DFT results

At the LAK + Boltzmann transport with a constant mean free path level, NaSn2As2 (R-3m) (r2SCAN structure) (remark: not checked against measurements; without dispersion, so weakly bound layers or chains may lie too far apart) shows a transverse orbital magnetoresistance Δρ/ρ (averaged over three axes, with field times mean free path at 100 T nm) of 0.90 %, a transverse orbital magnetoresistance Δρ/ρ (averaged over three axes, with field times mean free path at 1000 T nm) of 39 %, a longitudinal orbital magnetoresistance Δρ/ρ (averaged over three axes, with field times mean free path at 100 T nm) of 0.48 % and a longitudinal orbital magnetoresistance Δρ/ρ (averaged over three axes, with field times mean free path at 1000 T nm) of 18 %.

At the PBEsol level, Hf0.5Zr0.5O2:Sc (Pca2₁, 12.5% cation-site substitution, 3.12% of O sites vacant for charge balance) (single-domain (111) epitaxial film at 0% in-plane biaxial strain, single Hf14Zr14Sc4O62 SQS, 1 ∥ long axis, 3 ∥ polarization defined relative to the fluorite phase) (remark: not checked against measurements; functionals disagree widely) shows a piezoelectric constant e33 of -0.31 C/m².

According to ωB97M-V/SMD//B3LYP-D4, the aqueous reaction of H3PO4 with Zr(OH)3-NH2 (a model cluster for the oxidised surface of zirconium nitride) that breaks the Zr–N bond (3 addl. explicit H2O, 1 M etchant, alt. path (not lowest found), ligand association at the metal first) (remark: this method missed its lab check; rough, as a constrained structure stands in for a saddle; the metal has fewer neighbors than in many solids, so may react far more easily than its film; the metal may hold too few waters; ωB97M-V's barriers on metals are below measured ones) has a Gibbs energy barrier at 25 °C (largest rise from the reactants or any minimum reached first) of 49.5 kJ/mol.

According to r2SCAN+rVV10, the 180° DW on (31-40) in wurtzite-type ZnO (array of kinks spaced 3.5 cells apart on an IDB*, wall moves as the kinks move, +5% equibiaxial strain in the (0001) plane) (remark: this method missed its lab check) has an expansion across the wall of 4 pm.

According to r2SCAN+rVV10, the (100) surface of non-polar orthorhombic (Pbcn) HfO2 (with water at a chemical potential of -1.5 eV from a free molecule's energy at 0 K, lowest termination found) (remark: not checked against measurements) has a water coverage of 6.7 H2O per nm².

At the ωB97X-D3(BJ) level, the reactant complex of the gas-phase abstraction Pt(CH3)2(cod) + H → Pt(CH2)(CH3)(cod) + H2 (doublet; cod: 1,5-cyclooctadiene) shows a C-H distance (bond that the reaction breaks) of 1.10 Å, a C-H Mayer bond order (bond that the reaction breaks) of 0.95, a H-H distance (bond that the reaction forms) of 2.64 Å and a H-H Mayer bond order (bond that the reaction forms) of 0.00.

At the HSE06 ΔSCF on r2SCAN+rVV10 geometries level, a surface Ga atom (bonded to 3 As, and to S of the adsorbate; 0.4 Å below the adsorbate-free surface's top heavy atom) beside intact adsorbed EtSH on pristine GaAs (110) facet (adsorbed at a surface density of 0.74 × 10¹⁴ per cm²) (remark: its lab check passed, but had no case like this; its calibration, in a metal, may not carry over) shows a core-level Ga 2p3/2 binding energy (from the vacuum level of the adsorbate-free surface, calibrated to one measured line) of 1121.94 eV.

At the HSE06 on r2SCAN geometries level, an O atom (bonded to 2 In, 1 Ga and 1 Zn at 1.88 to 2.21 Å) in amorphous InGaZnO4 (cooled at 270 K/ps) (defect-free, quenched sample 8) (remark: such values missed their lab check; a learned potential made the glass) shows a quadrupole coupling C_Q of ¹⁷O of -3.44 MHz.

According to ωB97M-V/C-PCM//B3LYP-D4, F⁻-induced Si–Si bond scission in the silicon model cluster SiH2(SiH3)–SiH3 in water (1 further explicit water, etchant at 1 mol/L, associative path) (remark: this method missed its lab check; rough, as its top isn't a saddle; with so few waters the separated reactants lie too high, so the etchant seems too reactive) has a Gibbs energy barrier at 25 °C (largest rise from the reactants or any minimum reached first) of 55.0 kJ/mol and a log10 of the Eyring rate per bond in s⁻¹ (25 °C, 1 mol/L of etchant) of 3.2.

At the r2SCAN-D4//PBE0-D3(BJ) level, the gas-phase reaction chd → cyclo[CH2CHCHCHCHCH] + H (chd: 1,3-cyclohexadiene) shows a reaction enthalpy at 298 K of 284.1 kJ/mol.

At the HSE06 on r2SCAN geometries level, an O atom (bonded to 3 In and 1 Zn; 2.86 Å from the defect) at interstitial H (charge -1; as a hydroxyl; nearest metals Zn at 2.4 Å, Zn at 2.6 Å, Ga at 2.7 Å, In at 2.8 Å and In at 2.8 Å) in amorphous In-Ga-Zn-O (In:Ga:Zn = 4:2:3) (remark: such values missed their lab check; a learned potential made the glass; metals trap two of the electrons, and in HSE06 such forms are almost never as stable as charge +1) shows a quadrupole coupling C_Q of ¹⁷O of 2.49 MHz.

At the r2SCAN level, an O atom (neighbours Ga at 1.88 Å (which has 4 O), Ga at 1.93 Å (5 O), Ga at 1.98 Å (5 O)) in amorphous indium-gallium oxide (1:1 In:Ga) (quenched structure 2, no defects) (remark: not checked against measurements; a learned potential made the glass) shows an initial-state O 1s binding-energy shift (relative to its element's mean in the defect-free film) of 0.47 eV.

According to r2SCAN+rVV10//rev-vdW-DF2, the SiH2Cl2 adsorbate on the Si termination of HfSi(210) (axis convention b < c < a) (remark: the same calculation in rev-vdW-DF2 missed its lab check) has an adsorption energy (negative if bound) of -1.76 eV and a formation energy (against HCl(g), SiH4(g) and H2(g)) of -3.43 eV.

At the PBEsol ΔSCF on r2SCAN+rVV10 geometries level, a Ta atom (bonded to 5 Cl, and to O of the surface) of intact adsorbed TaCl5 on amorphous Al2O3 with 7.2 OH per nm² (coverage 0.90 per nm²) (remark: not checked against measurements; one small patch, and a learned potential made the glass; the surface is metastable, as it has a lower form; a bond of the surface opens; less sure for a transition metal in a compound) shows a core-level Ta 4f7/2 binding-energy shift (relative to Ta bonded to 5 Cl in gaseous TaCl5) of -2.64 eV.

According to PBEsol ΔSCF on r2SCAN+rVV10 geometries, an O atom (bonded to Al and 2 Ru of the surface) of adsorbed atomic O on pristine RuAl (110) facet (adsorbed at a surface density of 1.00 × 10¹⁴ per cm²) (remark: not checked against measurements) has a core-level O 1s binding-energy shift (relative to O bonded to 2 H in gaseous H2O, after adding the adsorbate-free surface's work function) of -4.99 eV.

At the ωB97M-V/SMD//B3LYP-D4 with no outer waters level, the aqueous conversion of [Ga(C3H10N2)(H2O)4]³⁺ (octahedral, singlet, ligand bound by 2 amine N) to [Ga(C3H11N2)(OH)(H2O)4]³⁺ (octahedral, singlet, ligand bound by 1 amine N, protonated at amine N) (balanced by liquid water; ligand, in any protonation state: 1,3-diaminopropane) (remark: not checked against measurements) shows a standard Gibbs energy change at 25 °C of 8.7 kJ/mol.